Formula, Symmetry, System, Functional, Remark, Result
clean Si(100)-p(2×2) surface with asymmetric dimers, -, "C atom (in C4H10AlO; bonded to 3 H and Al) of reacted AlMe2(OiPr) (split into C4H10AlO (on Si) and CH3 (on Si)), coverage 0.85 × 10¹⁴ cm⁻²", r2SCAN ΔSCF on r2SCAN+rVV10 geometries, "its lab check passed, but had no case like this; other products may be lower", "core-level C 1s binding energy (from the vacuum level of the adsorbate-free surface, calibrated to one measured line) 289.02 eV"
gas-phase dissociative ionization e⁻ + Ta(vinyl)F4 → TaF4 + C2H3⁺ + 2 e⁻, -, -, ωB97M-V//ωB97X-D3(BJ), not checked against measurements, thermochemical threshold energy at 0 K 11.83 eV
CSnTi2 MAX phase, -, cell and coordinates from the r²SCAN meta-GGA, LAK + Boltzmann transport with a constant mean free path, not checked against measurements, "transverse orbital magnetoresistance Δρ/ρ (averaged over three axes, with field times mean free path at 100 T nm) 0.53 %; transverse orbital magnetoresistance Δρ/ρ (averaged over three axes, with field times mean free path at 1000 T nm) 22 %; longitudinal orbital magnetoresistance Δρ/ρ (averaged over three axes, with field times mean free path at 100 T nm) 0.24 %; longitudinal orbital magnetoresistance Δρ/ρ (averaged over three axes, with field times mean free path at 1000 T nm) 6.4 %"
dissociative electron attachment to gas-phase H2NCH2CH2NH2 yielding NH2CHCH2NH2⁻ + H, -, parent molecule: ethylenediamine, ωB97M-V//ωB97X-D3(BJ), not checked against measurements, thermochemical threshold energy at 0 K 3.99 eV
GaInO4Zn, P2/m, "N_O–F_O, Ga and Zn ordered in rows, charge +1, spin 1/2, on the O site with 2 Ga and 2 Zn at a mean 2.03 Å and the O site with 3 In and 1 Zn at a mean 2.12 Å, about Cs symmetry, nucleus: Zn with 3 O at 1.94 to 2.15 Å, 1 N at 1.95 Å and 1 F at 2.20 Å, 1.95 Å from the atom with the most spin", r2SCAN on HSE06 geometries, -, quadrupole coupling eQVzz/h of ⁶⁷Zn 28.6 MHz; net spin on the atom (in its Voronoi cell) 0.006 electrons
splitting of SiH3CH3* into co-products CH3* and SiH3* on the (0001) face of ruthenium, -, -, harmonic transition-state theory on RPBE//rev-vdW-DF2, "it probably has a faster way to split; only an estimate, as no saddle converged; a reactant or product has no intact minimum", "log10 of the backward rate constant in s⁻¹ (300 °C, per site at unit coverages) 6.3"
oxygen vacancy (V_O) in amorphous gallium zinc oxide with Ga:Zn = 1:1, -, S1 (162-atom structural model), DD-PBE0, a learned potential made the glass; not checked against measurements, long-range migration barrier from the deepest site (charge +2) 1.89 eV
single Ti atom on unsupported pristine monolayer hexagonal BN at 4% equibiaxial tensile strain, -, -, r2SCAN+rVV10, this method missed its lab check, "binding energy (at its deepest site, against the free atom, positive if bound) 1.05 eV; energy relative to the free atom (at the transition state for passing through) 2.17 eV; energy relative to bulk Ti (at its deepest site) 3.83 eV; energy relative to bulk Ti (at the transition state for passing through) 7.04 eV"
methylated amorphous SiO2 with 2.8 Si-CH3/nm² and 1.4 OH/nm² (model of SiOCH), -, "reaction O-[C10H23Si]* + Ru(EtCp)2 → O-Ru(EtCp)* + [C10H23Si]EtCp (Ru(EtCp)2 = bis(ethylcyclopentadienyl)ruthenium) at a full inhibitor layer of (dimethylamino)dimethyl(octyl)silane (bound by SiMe2(nOct)(NMe2) + H* → SiC10H23* + C2H7N; 0.7 per nm²), at a gas pressure of 10 Pa, in a 1.45 nm² simulation cell", transition-state theory on ωB97M-V//r2SCAN+rVV10, "not checked against measurements; a higher saddle may lie on the way; from a constrained structure, not a true saddle; one patch of a glass that a learned potential made; the slab may have a lower form; with estimated vibrations", "log10 of the net rate per site in s⁻¹, ignoring competing reactions (150 °C) -42.6; log10 of the net rate per site in s⁻¹, ignoring competing reactions (250 °C) -33.5; log10 of the net rate per site in s⁻¹, ignoring competing reactions (350 °C) -27.5"
monoclinic HfO2, -, "Va_Hf–Si_Hf, charge -3, spin 1/2, about C1 symmetry, nucleus: Hf with 7 O at 2.04 to 2.24 Å, 2.21 Å from the atom with the most spin", HSE06, the isotropic part lacks core polarization, isotropic ¹⁷⁷Hf hyperfine coupling a -18.0 MHz; axial ¹⁷⁷Hf hyperfine coupling b (A∥ = a + 2b) -0.66 MHz
"layered hexagonal Al0.75Sc0.25N doped with 12.5 cat% Gd, held flat", -, "unstressed, disorder represented by a single Al30Sc12Gd6N48 quasirandom cell", HSE06 on r2SCAN+rVV10 geometries, not checked against measurements, energy relative to the wurtzite phase 133.0 meV per formula unit
the aqueous equilibrium [TiF(OH)3(H2O)2] ⇌ [TiF(OH)4]⁻ + H2O + H⁺, -, -, ωB97M-V/SMD//B3LYP-D4 with no outer waters and a literature proton hydration energy, this method missed its lab check; the method's mean absolute error on like measurements is 4.1 log units, pKa at 25 °C 4.9; standard Gibbs energy of reaction at 25 °C 28.2 kJ/mol
polar orthorhombic (Pca21) ZrO2, -, "(111) film at -3% biaxial strain, uniform polarization reversal with oxygen crossing the cation planes, through Pbcm", LDA, the same calculation in r2SCAN+rVV10 missed its lab check; real films switch at far lower fields, intrinsic coercive field from the path's steepest slope (forward) 12.0 MV/cm; intrinsic coercive field from the path's steepest slope (backward) 12.1 MV/cm
*CH3CH → *CH3C + *H on the Al/Rh-terminated RhAl(110) facet, -, -, harmonic transition-state theory on optB88-vdW//rev-vdW-DF2, the same calculation in rev-vdW-DF2 missed its lab check on barriers, "log10 of the forward rate constant in s⁻¹ (200 °C) 8.3; log10 of the forward rate constant in s⁻¹ (300 °C) 9.1; log10 of the forward rate constant in s⁻¹ (400 °C) 9.8; log10 of the backward rate constant in s⁻¹ (300 °C, per site at unit coverages) 6.3"
bare Ru(0001) versus amorphous SiO2 with 4.1 OH per nm², -, "initial uptake of bis(ethylcyclopentadienyl)ruthenium after the inhibitor bis(dimethylamino)dimethylsilane (100 Pa; a full layer wherever it stays), precursor at 10 Pa", transition-state theory on r2SCAN+rVV10 (no better than guessing on published processes), "this method missed its lab check on sticking probabilities; first steps on ideal surfaces, not a film's selectivity; one patch of a glass that a learned potential made; the slab has a lower form; this approach missed its lab check on selectivity; uptake on Ru(0001) is rough; uptake on SiO2 may be too high", log10 of the uptake rate on Ru(0001) over that on SiO2 (150 °C) 30.6; log10 of the uptake rate on Ru(0001) over that on SiO2 (250 °C) 25.1; log10 of the uptake rate on Ru(0001) over that on SiO2 (350 °C) 21.4
"Hf0.5Zr0.5O2:Cd (Pca2₁, 9.38% cation-site substitution, 4.69% of O sites vacant for charge balance)", -, "unstressed, disorder represented by a single Zr15Hf14Cd3O61 quasirandom cell", PBEsol, not checked against measurements; the polar phase is strongly distorted; a more distorted form of the stress-free polar phase is lower, Hill bulk modulus 192 GPa; Hill shear modulus 73 GPa
"GaMe3 adsorbed on Si0.5Ge0.5(100), with OH on each dimer's Si and H on its Ge, on alternate sides of the row", -, "coverage 0.82 per nm², intact", ωB97M-V//r2SCAN+rVV10, not checked against measurements; one random arrangement of the alloy, adsorption energy (negative if bound) -1.04 eV
hydrogenated a-C containing 36 atom % H (C96H54 supercell), -, "one H2 molecule, passing through the 21-membered carbon ring at one cell's bottleneck, centered 1.46 Å from the nearest atom of the glass before gas insertion, closest approach H to H 1.82 Å", r2SCAN on r2SCAN+rVV10 geometries, the same calculation in r2SCAN+rVV10 missed its lab check on average over such films; the glass is a bond-switching model, "barrier to permeation (highest point of the easiest path through the glass, relative to the free gas) 0.72 eV; barrier to diffusion (highest point of the easiest path through the glass, relative to the lowest site) 0.78 eV"
interstitial carbon at the coincidence boundary between IrAl(110) and the Ta-terminated (0001) surface of WC-type TaN, -, "Γ = 1/1.14 atoms/nm², 9:16 interface supercell, twisted by 5.9°, TaN lattice strained -0.4% and -4.2%", PBEsol, "not checked against measurements; an idealized interface, with no sites tried inside the TaN", segregation energy from an interstitial site in bulk IrAl (negative if bound) (most stable site) -4.22 eV
diamond-cubic Ge, Fd-3m, interstitial Ti, HSE06, -, "distance from the Ti atom to its nearest neighbour, Ge (charge +2) 2.57 Å; distance from the Ti atom to its nearest neighbour, Ge (charge +1) 2.56 Å"
zero-bias junction of FE HfO2(001) (Pca2_1) with Ti-terminated TiN(111) on both sides, -, "slab spanning 8 cation planes, NaCl-structure TiN constrained to the film's in-plane lattice, one domain, abrupt interfaces, P referenced to cubic fluorite and directed away from the interface where plane numbering starts", r2SCAN+rVV10, not checked against measurements, density of states at the Fermi level in cation plane 1 0.22 per eV per cation; density of states at the Fermi level in cation plane 2 0.010 per eV per cation; density of states at the Fermi level in cation plane 3 0.0012 per eV per cation; density of states at the Fermi level in cation plane 4 0.00011 per eV per cation; density of states at the Fermi level in cation plane 5 0.00012 per eV per cation; density of states at the Fermi level in cation plane 6 0.0015 per eV per cation
a-InGaZnO (In:Ga:Zn = 5:1:6), -, "Zn atom (neighbours O at 1.87, 1.91 and 2.07 Å; nearest metal Ga at 2.79 Å; 1.74 Å from the defect) at an O vacancy (charge +1; the missing O was bonded to 1 In, 1 Ga and 1 Zn; nearest metals Zn at 1.7 Å, Ga at 1.9 Å, In at 2.7 Å, Zn at 3.3 Å and Zn at 3.3 Å)", HSE06 on r2SCAN geometries, not checked against measurements; a learned potential made the glass; it may ionize in a larger cell; the isotropic part lacks core polarization; this form is never the stable one in HSE06, isotropic ⁶⁷Zn hyperfine coupling 132 MHz; principal ⁶⁷Zn hyperfine value (smallest in size) 121 MHz; principal ⁶⁷Zn hyperfine value (middle in size) 125 MHz; principal ⁶⁷Zn hyperfine value (largest in size) 150 MHz
N vacancy in a stack of amorphous Al2O3 sandwiched between TaN(001) electrodes, -, "electrode side of interface 1, 4.4 Å from the interface, 6 Ta neighbours, 8.0×10¹³ /cm²", PBEsol, one site in one model; includes a wider rearrangement of the stack; only its sign was checked against measurements, shift of the electron barrier (positive if the effective work function rises) 0.05 eV
Al3Nb(100) slab, I4/mmm, "D022 structure, 15.3 Å slab, relaxed in the 1×1 cell, cut between atomic planes 1.92 Å apart, with Nb and Al outermost on both sides, for the outermost Al atom", r2SCAN, -, outward displacement from the bulk site 0.00 Å; lateral displacement from the bulk site 0.07 Å; Bader charge 0.05 e; shortest Al-Al distance 2.689 Å
a-InGaZnO (In:Ga:Zn = 1:1:2), -, "O atom (neighbours Ga at 1.85 Å (which has 4 O), Zn at 1.89 Å (4 O), In at 2.10 Å (4 O); 3.13 Å from the defect) at an O vacancy (charge +1; the missing O was bonded to 1 In, 1 Ga and 1 Zn; nearest metals Ga at 1.6 Å, In at 2.0 Å, Zn at 2.4 Å, Zn at 3.2 Å and Zn at 3.3 Å)", HSE06 on r2SCAN geometries, not checked against measurements; a learned potential made the glass; this form is never the stable one in HSE06, isotropic ¹⁷O hyperfine coupling -42.0 MHz; principal ¹⁷O hyperfine value (smallest in size) -32.8 MHz; principal ¹⁷O hyperfine value (middle in size) -33.1 MHz; principal ¹⁷O hyperfine value (largest in size) -60.0 MHz
aqueous cleavage of the Si-N bond of SiCl(OH)2-NHSiH3 (a cluster model of nitride with leftover Cl) by H3PO4, -, "explicit solvation by 3 further H2O, 1 mol dm⁻³ etchant, by an associative mechanism", LC-ωPBE-D3(BJ)/SMD//B3LYP-D4, this method missed its lab check, "Gibbs energy of the reactant complex relative to the separated reactants (25 °C) 18.8 kJ/mol; Gibbs energy of the first transition state relative to the separated reactants (Si-O forms, 25 °C) 41.5 kJ/mol; Gibbs energy of the first intermediate relative to the separated reactants (adduct, 25 °C) 15.4 kJ/mol; Gibbs energy of the second transition state relative to the separated reactants (2 H transfers, 25 °C) 21.7 kJ/mol; Gibbs energy of the second intermediate relative to the separated reactants (adduct, 25 °C) 2.0 kJ/mol; Gibbs energy of the third transition state relative to the separated reactants (Si-N breaks, 25 °C) 24.6 kJ/mol"
cyclo-C(CH3)CH2CH2CHCHCH_ads at the Mo(110) surface, -, -, detailed balance with unit sticking on RPBE//rev-vdW-DF2, the same calculation in rev-vdW-DF2 missed its lab check on binding energies, log10 of the desorption rate constant in s⁻¹ (200 °C) 10.4; log10 of the desorption rate constant in s⁻¹ (300 °C) 11.9; log10 of the desorption rate constant in s⁻¹ (400 °C) 12.9
perovskite-phase SrTiO3 with 1 yttrium substituted for titanium and 1 hydrogen interstitial for every 4 formula units, -, "lowest-energy configuration found, zero stress, space group P1, pseudocubic axes with a ≤ b ≤ c", LDA, "not checked against measurements; the cell is polar, so this may be a frozen ferroelectric's response; omits the quantum motion that keeps real SrTiO3 non-polar; includes local shifts around the defects", ionic polarization from formal charges 15.0 μC/cm²
rutile-phase TiO2 containing 2 Al in place of Ti and 2 F in place of O per 8 formula units, -, "space group Cm, lowest-energy configuration sampled, fully relaxed at zero pressure, a ≤ b in the parent rutile frame", r2SCAN+rVV10, this method missed its lab check; undoped rutile TiO2 comes out much too soft, soft-mode frequency along a 100 cm-1; soft-mode frequency along b 100 cm-1; soft-mode frequency along c 152 cm-1; soft-mode share of the ionic permittivity along a 0.23; soft-mode share of the ionic permittivity along b 0.23; soft-mode share of the ionic permittivity along c 0.49
AlNi, Pm-3m, "vacancy-assisted titanium migration, Al sublattice, paired with V_Al, rich limits at the elemental references or the onset of spontaneous vacancy formation, other compounds not considered", optB86b-vdW on r2SCAN geometries, the same calculation in r2SCAN missed its lab check; an upper bound; diffusion in real samples may be far faster, activation energy of diffusion with equilibrium vacancies (Ni-rich) 2.50 eV; activation energy of diffusion with equilibrium vacancies (Al-rich) 3.57 eV
pristine rutile TiO2(110) after substitution of 2 Br for each of 5.2 O/nm², -, 1.15 nm² slab cell, r2SCAN+rVV10, "a rebuilt layer, which a real surface needn't reach; sensitive to the slab's thickness", mean Bader charge before the modification (surface Ti bonded to 1 Br of the added atoms) 2.33 e; mean Bader charge after the modification (surface Ti bonded to 1 Br of the added atoms) 2.26 e; mean length of the intact back bonds to O before the modification (surface Ti bonded to 1 Br of the added atoms) 1.960 Å; mean length of the intact back bonds to O after the modification (surface Ti bonded to 1 Br of the added atoms) 1.921 Å
gaseous Si(CF3)4⁺, -, "doublet, cation of: tetrakis(trifluoromethyl)silane", ωB97X-D3(BJ), the ion is at best metastable, shortest Si-C distance (center to ligand) 1.937 Å; longest Si-C distance (center to ligand) 2.327 Å; smallest C-Si-C angle 100 degrees; largest C-Si-C angle 117 degrees